DFT results

hexagonal Fr1 Po2 Sc1 in P63/mmc, hexagonal | r²SCAN+rVV10 shifted to the HSE06 gap | refractive index at long wavelengths 2.91 | electronic permittivity 8.46 | refractive index at 589 nm 3.55 | birefringence at long wavelengths 0.181 | birefringence at 589 nm 0.343 | onset of direct absorption at 1 per μm 1.74 eV
Ta4BSe5 in C2/m | DFT (r2SCAN) | interband ε2 (0.5 eV) 14 | interband ε2 (0.75 eV) 5.8 | interband ε2 (1 eV) 4.8 | interband ε2 (1.25 eV) 8.9 | interband ε2 (1.5 eV) 12 | interband ε2 (2 eV) 16
rhombohedral Hf2 Sb1 Se2 in R-3m, rhombohedral | r²SCAN+rVV10 | shear modulus 24.4 GPa | Young's modulus 61.7 GPa | Poisson ratio 0.26 | density 8.48 g/cm³ | hydrostatic bulk modulus 40.1 GPa | universal anisotropy index 2.0
monoclinic Ni1 Rh2 Te4 in C2/m, monoclinic | DFT (r2SCAN) | shear modulus 37.4 GPa | Young's modulus 96.4 GPa | Poisson ratio 0.29 | density 8.48 g/cm³ | hydrostatic bulk modulus 74.6 GPa | universal anisotropy index 0.53